First-principles data

rhombohedral TlCuSc2Se4 (space group R3m), ion: Cu, by: vacancy, directions: 1
functional: r2SCAN (on a learned potential's structures, which DFT didn't relax again where its forces were small, with any size correction from that potential's own relaxations)
Cu vacancy migration barrier: 0.32 eV